DFT results

AgPbAsTe3 (space group No. 11) was studied in r2SCAN+rVV10, where its occupation n_4s per As atom equals 1.9, its VBM-referenced center of mass of the occupied As 4s partial DOS equals -10.57 eV, its occupation n_4p per As atom equals 3.0, its VBM-referenced center of mass of the occupied As 4p partial DOS equals -3.96 eV, its occupation n_5s per Te atom equals 1.8 and its VBM-referenced center of mass of the occupied Te 5s partial DOS equals -10.86 eV.
Rb2Ni3Se4 (space group No. 70) was studied in r²SCAN, where its elastic shear modulus equals 11.1 GPa, its elastic modulus equals 28.9 GPa, its negative ratio of transverse to axial strain equals 0.30, its density ρ equals 4.90 g/cm^3, its bulk modulus −V(∂P/∂V) equals 20.1 GPa and its universal anisotropy factor AU equals 1.8.
Within r²SCAN, MgPt6Zn5 (space group Immm) is found to have a volume per atom of 14.3 Å³/atom.
Within r²SCAN, Rh2PtSn4 (space group No. 166) is found to have a Re εr at 633 nm wavelength of -0.65 and an imaginary permittivity ε″ at 633 nm of 13.
AgBi2TeS3 (space group No. 166) was studied in r2SCAN+rVV10, where its elastic shear modulus equals 12.3 GPa, its elastic modulus equals 34.3 GPa, its negative ratio of transverse to axial strain equals 0.40, its density ρ equals 6.53 g/cm^3, its bulk modulus −V(∂P/∂V) equals 53.7 GPa and its universal anisotropy factor AU equals 1.2.
Fr2O (space group No. 166) was studied in r2SCAN+rVV10, where its ⟨q_Bader⟩(Fr) equals 0.71 e and its ⟨q_Bader⟩(O) equals -1.43 e.
Within r²SCAN, Ba2Pd2Au (space group No. 71) is found to have an elastic shear modulus of 18.3 GPa, an elastic modulus of 49.3 GPa, a negative ratio of transverse to axial strain of 0.35, a density ρ of 8.59 g/cm^3, a bulk modulus −V(∂P/∂V) of 54.0 GPa and a universal anisotropy factor AU of 0.73.
Within r2SCAN shifted to the HSE06 gap + spin-orbit coupling, CsPbI2F (space group No. 123) is found to have a n⊥c (λ = 589 nm) of 2.81 and a c-axis refractive index at 589 nm of 1.90.
Within r²SCAN, NdRhSi3 (space group No. 107) is found to have a plasma energy ħω_p of 4.29 eV, a √⟨v_F²⟩ of 6.16 ×10⁵ m/s, a λ × ρ0 of 17.7 ×10⁻¹⁶ Ω m², an ωp,min of 3.82 eV, a maximum Drude plasma frequency of 4.51 eV and a resistivity–mean free path product along the best axis of 16.6 ×10⁻¹⁶ Ω m².
Within r²SCAN, La6IrGa2 (space group No. 38) is found to have a bulk elastic modulus of 50 GPa.
Within r²SCAN, Rb2EuP4O12 (space group No. 82) is found to have a net spin moment of 0.37 μ_B/atom.
Within r²SCAN, NiIrGaAl (space group P4mm) is found to have a product of resistivity and electron mean free path along the least favourable axis of 13.3 ×10⁻¹⁶ Ω m².
FeGaTeO6 (space group No. 163) was studied in r2SCAN+U shifted to the HSE06 gap, where its n(0) equals 2.07, its high-frequency relative permittivity equals 4.30, its index of refraction n for 589 nm light equals 2.15, its Δn (long-wavelength limit) equals 0.027, its birefringence Δn at 589 nm equals 0.012 and its νd equals 18.
K2Cu3FeF12 (space group P-1) was studied in HSE, where its largest sphere-integrated Fe moment magnitude equals 4.03 μ_B, its largest sphere-integrated Cu moment magnitude equals 1.24 μ_B and its largest sphere-integrated F moment magnitude equals 0.14 μ_B.
Within r2SCAN+rVV10, K3H2Br3 (space group No. 12) is found to have an EFG Vzz (H) of 3.01 ×10²¹ V/m², an EFG asymmetry parameter η at the H site of 0.05, a magnitude of e²qQ/h at the H site of 0.208 MHz and a max. NQR freq. (H) of 0.159 MHz.
Within r²SCAN, Ba2Ag7In (space group No. 115) is found to have an interband imaginary permittivity ε″ at 0.5 eV of 58, an interband imaginary permittivity ε″ at 0.75 eV of 46, an interband imaginary permittivity ε″ at 1 eV of 38, an interband imaginary permittivity ε″ at 1.25 eV of 28, an interband imaginary permittivity ε″ at 1.5 eV of 24 and an interband imaginary permittivity ε″ at 2 eV of 12.
Within r2SCAN+U, Rb3U2O7 (space group Cmcm) is found to have an occupation n_4p per Rb atom of 5.9, a VBM-referenced center of mass of the occupied Rb 4p partial DOS of -10.21 eV, an occupation n_6d per U atom of 1.7, a VBM-referenced center of mass of the occupied U 6d partial DOS of -3.85 eV, an occupation n_5f per U atom of 2.5 and a VBM-referenced center of mass of the occupied U 5f partial DOS of -2.19 eV.
Within r²SCAN, SrLa2Ag6 (space group P6/mmm) is found to have an average volume of strontium atoms by Bader partitioning of 19.8 Å^3, an average volume of lanthanum atoms by Bader partitioning of 24.1 Å^3 and an average volume of silver atoms by Bader partitioning of 26.6 Å^3.
RhCu7 (space group No. 225) was studied in r²SCAN, where its optical reflectivity R at 450 nm equals 64 %, its optical reflectivity R at 550 nm equals 70 %, its optical reflectivity R at 633 nm equals 71 % and its optical reflectivity R at 650 nm equals 70 %.
Mn2Al13 (space group No. 2) was studied in r²SCAN, where its ⟨q_Bader⟩(Mn) equals -2.25 e and its ⟨q_Bader⟩(Al) equals 0.35 e.
P2NHF4 (space group No. 14) was studied in r2SCAN+rVV10, where its effective hole mass along a direction tilted 12° from the normal to the b–c plane equals 2.3 m0, its hole effective mass along the b axis equals 9.0 m0 and its mh at 12° to [001] equals 15 m0.
Ca6CuAu3 (space group No. 11) was studied in r²SCAN, where its DOS at the Fermi level equals 0.67 per eV per atom.
NiBiSb (space group Pmn21) was studied in r²SCAN, where its occupation n_5s per Sb atom equals 1.8, its occupied Sb 5s band center relative to the Fermi level equals -9.36 eV, its occupation n_5p per Sb atom equals 3.4 and its occupied Sb 5p band center relative to the Fermi level equals -3.19 eV.
Within r2SCAN+U+rVV10, Tl2Cu2MnBr6 (space group No. 12) is found to have a ΔE_hull of 69 meV atom⁻¹, a density ρ of 5.79 g/cm^3 and a formation energy with SOC of -0.728 eV per atom.